Calculated properties

formula, system, functional, remark, result
"NO adsorbed on bare Si(100), with buckled dimers (p(2×2))", "coverage 0.85 per nm², intact", r2SCAN+rVV10, -, deformation energy of the surface 1.32 eV; deformation energy of the adsorbate 2.88 eV; interaction energy of the deformed adsorbate and surface -6.42 eV; nonlocal dispersion term of the adsorption energy -0.13 eV; zero-point energy change on adsorption 0.06 eV; highest harmonic wavenumber of the adsorbate 848 cm-1
SiCl2 adsorbed on α-cristobalite SiO2(101) with 4.9 single silanols per nm², "coverage 0.61 per nm², intact", r2SCAN+rVV10, "at best metastable, as a reacted form is lower in r2SCAN+rVV10", deformation energy of the surface 0.29 eV; deformation energy of the adsorbate 0.09 eV; interaction energy of the deformed adsorbate and surface -1.25 eV; nonlocal dispersion term of the adsorption energy -0.21 eV; zero-point energy change on adsorption 0.03 eV; highest harmonic wavenumber of the adsorbate 447 cm-1
CF3COOH on an amorphous Al2O3 film surface with [OH] = 7.2 nm⁻², "molecular adsorption, coverage 0.90 nm⁻²", r2SCAN+rVV10, "one small patch, and a learned potential made the glass; the surface is metastable, as it has a lower form; at best metastable, as a reacted form is lower in r2SCAN+rVV10", deformation energy of the surface 0.48 eV; deformation energy of the adsorbate 0.55 eV; interaction energy of the deformed adsorbate and surface -2.43 eV; nonlocal dispersion term of the adsorption energy -0.36 eV
TaF5 on unpassivated RuAl(110), "molecular adsorption, coverage 1.00 nm⁻²", r2SCAN+rVV10, -, deformation energy of the surface 0.20 eV; deformation energy of the adsorbate 2.35 eV; interaction energy of the deformed adsorbate and surface -4.29 eV; nonlocal dispersion term of the adsorption energy -0.45 eV; zero-point energy change on adsorption 0.00 eV; highest harmonic wavenumber of the adsorbate 656 cm-1
BCl3 adsorbed on bare Ti-terminated TiN(111), "molecular adsorption, coverage 1.08 nm⁻²", r2SCAN+rVV10, "the slab's magnetism is unchecked; the slab's magnetism is probably much exaggerated; at best metastable, as a reacted form is lower in r2SCAN+rVV10", deformation energy of the surface 0.06 eV; deformation energy of the adsorbate 1.95 eV; interaction energy of the deformed adsorbate and surface -5.08 eV; nonlocal dispersion term of the adsorption energy -0.43 eV; zero-point energy change on adsorption -0.01 eV; highest harmonic wavenumber of the adsorbate 580 cm-1
HCOOH adsorbed on bare monoclinic HfO2(-111), "coverage 0.76 per nm², intact", r2SCAN+rVV10, "at best metastable, as a reacted form is lower in r2SCAN+rVV10", deformation energy of the surface 1.64 eV; deformation energy of the adsorbate 2.55 eV; interaction energy of the deformed adsorbate and surface -5.93 eV; nonlocal dispersion term of the adsorption energy -0.31 eV; zero-point energy change on adsorption 0.08 eV; highest harmonic wavenumber of the adsorbate 3796 cm-1
"SiHCl3 adsorbate on NH2/NH-terminated β-Si3N4(0001) (6.0 NH2 nm⁻², 6.0 NH nm⁻²)", "molecular adsorption, coverage 0.67 nm⁻²", r2SCAN+rVV10, -, deformation energy of the surface 0.03 eV; deformation energy of the adsorbate 0.04 eV; interaction energy of the deformed adsorbate and surface -0.70 eV; nonlocal dispersion term of the adsorption energy -0.35 eV; zero-point energy change on adsorption 0.02 eV; highest harmonic wavenumber of the adsorbate 2402 cm-1
"SiPh(OMe)3 adsorbed on Si0.5Ge0.5(100)-(2×1), with one H on each dimer atom", "coverage 0.41 per nm², intact", r2SCAN+rVV10, one random arrangement of the alloy, deformation energy of the surface 0.01 eV; deformation energy of the adsorbate 0.01 eV; interaction energy of the deformed adsorbate and surface -0.56 eV; nonlocal dispersion term of the adsorption energy -0.45 eV